formula & space group & theory & result \\
\hline
klebelsbergite (Sb$_4$O$_4$(SO$_4$)(OH)$_2$) & - & r2SCAN shifted to the HSE06 gap & long-wavelength refractive index 1.93; electronic dielectric constant 3.72; refractive index at 589 nm 1.98; zero-frequency electronic birefringence Δn(0) 0.080; refractive-index anisotropy at 589 nm 0.092; Abbe's number 27 \\
PbInS2Br & P21/m & r2SCAN+rVV10 shifted to the HSE06 gap & long-wavelength refractive index 2.49; electronic dielectric constant 6.18; refractive index at 589 nm 2.67; zero-frequency electronic birefringence Δn(0) 0.190; refractive-index anisotropy at 589 nm 0.262; photon energy hν at the 1 per micron onset of direct absorption 3.01 eV \\
KAlF4 & P4/mmm & r2SCAN shifted to the HSE06 gap & long-wavelength refractive index 1.37; electronic dielectric constant 1.88; refractive index at 589 nm 1.38; zero-frequency electronic birefringence Δn(0) 0.008; refractive-index anisotropy at 589 nm 0.008; Abbe's number 130 \\
RbPuI4 & C2/m & r2SCAN+rVV10 shifted to the HSE06 gap & long-wavelength refractive index 1.86; electronic dielectric constant 3.46; refractive index at 589 nm 1.91; zero-frequency electronic birefringence Δn(0) 0.064; refractive-index anisotropy at 589 nm 0.073; photon energy hν at the 1 per micron onset of direct absorption 3.16 eV \\